isolated Ru adatom on Pt(111) under 1.5% biaxial compressive strain by r2SCAN+rVV10 → nearest Pt neighbor distance in the transition-state geometry of the most favorable hop 2.43 angstrom, transition-state height above the clean surface's topmost atom, for the lowest-barrier hop 1.86 angstrom, q_Bader(TS), lowest-barrier hop 0.56 e, absolute value of the Hirshfeld-projected spin moment on the adatom, easiest-hop TS 2.92 μB